CdV4O11 (No. 63), temperature: 300
functional: HSE06
κL along c at 300 K (HSE06, phonon BTE): 1.48 W m⁻¹ K⁻¹

GaN (P42/mnm), temperature: 300
functional: HSE06
κL along c at 300 K (HSE06, phonon BTE): 188.67 W m⁻¹ K⁻¹
relative increase in HSE06 κph at T = 300 K with all elements monoisotopic: 7.8 %
observed: GaN (wurtzite, P63mc): thermal conductivity 225 W/(m K) (along c, low defect density, natural isotopes)

BeCo2O4 (Fd-3m), temperature: 300
functional: HSE06
κL along c at 300 K (HSE06, phonon BTE): 75.96 W m⁻¹ K⁻¹

NaLuF4 (P3), temperature: 300
functional: HSE06
κL along c at 300 K (HSE06, phonon BTE): 2.15 W m⁻¹ K⁻¹